Calculated properties

DFT (PBEsol) run on Fe3Pd2 (P4/mmm), Pt substituting for Pd (site 2 of 2), 12.5% Pt finished: near-Fermi-level density of states (DOS, window half-width ≈ 0.4 eV) = 0.861 states/eV per atom, spin polarization near the Fermi level = -39.38 %, net spin magnetization integrated over the cell = 36.36 μ_B, largest on-site spin moment = 3.007 μ_B
DFT-LDA run on PdNi3 (C2/m) finished: near-Fermi-level density of states (DOS, window half-width ≈ 0.2 eV) = 1.700 states/eV per atom, Fermi velocity averaged over the Fermi surface = 2.311 10⁵ m/s, spin polarization near the Fermi level = -79.55 %, largest on-site spin moment = 0.689 μ_B
r2SCAN meta-GGA run on Y8Ge5S (I-4), Al on the Ge site (site 2 of 2), 1-in-10 replacement (remark: doubtful: the cells may differ in a second way, such as a distortion that only some of them made, so their differences needn't come from the stated change) finished: near-Fermi-level density of states (DOS, window half-width ≈ 0.4 eV) = 0.630 states/eV per atom
r2SCAN meta-GGA run on monoclinic In2Ge2O7, B on the Ge site, 1-in-6 replacement finished: energy of substitution = 0.9 eV
N12-SX run on IrSnSe (P21/c), (110) surface, 8.6 Å film finished: calculated E_gap = 0.0 eV
rVV10 run on W3S4Te2 (Cm), 2D sheet, 1-layer (remark: doubtful) finished: EA = 3.3 eV
r2SCAN+D3(BJ) run on Ca2GaGeAs (P21/m) (remark: doubtful: it includes the strain energy of another functional's geometry) finished: formation energy per atom = -0.8 eV/atom
r2SCAN meta-GGA run on Nb2AsP (C2) finished: cell parameter a = 10.74 Å, cell length b = 11.61 Å, c = 4.809 Å
DFT-LDA run on Ni6AgS8 (R-3), neutral S vacancy (next to 4 Ni), calculated in a cell of 30 atoms finished: near-Fermi-level density of states (DOS, window half-width ≈ 0.4 eV) = 0.580 states/eV per atom
PET-OMat-S (machine-learned potential) run on (11-20) V2Mn3CoSi2 surface (R3m), t_film = 3.9 Å finished: surface energy γ = 2.4 J m⁻²
HSE06 hybrid DFT run on (001) NbCo surface (Pnma), t_film = 5.0 Å (remark: doubtful: it includes the strain energy of another functional's geometry) finished: surface energy γ = 2.5 J m⁻²
DFT (PBEsol) run on SrMg2Au (Cmcm), La substituting for Sr, 1 in 8 finished: near-Fermi-level density of states (DOS, window half-width ≈ 0.4 eV) = 0.552 states/eV per atom
DFT (PBEsol) run on Mn2GaGe (I4mm) finished: near-Fermi-level density of states (DOS, window half-width ≈ 0.2 eV) = 0.651 states/eV per atom, Fermi velocity averaged over the Fermi surface = 1.974 10⁵ m/s, Hill shear modulus = 105.8 GPa, Young's modulus (Voigt–Reuss–Hill average) = 262.2 GPa, c11 = 313.3 GPa, c12 = 66.92 GPa
HSE06 hybrid DFT run on Na3BrI2 (Immm) finished: calculated E_gap = 4.6 eV
HSE06 hybrid DFT run on ScAlN2 (Pmc21), Hg on the Al site, 1-in-8 replacement finished: calculated maximum bandgap in the neighbourhood of the Fermi energy = 2.146 eV, calculated energy separation between the highest filled and lowest empty states = 0.141 eV, net spin magnetization integrated over the cell = 1 μ_B, largest on-site spin moment = 0.273 μ_B
r2SCAN meta-GGA run on InB4N4P (R3m), neutral B vacancy (site 1 of 4), calculated in a cell of 40 atoms finished: average outward displacement of the defect's nearest neighbors = -1.353 Å, maximum host-atom displacement = 1.466 Å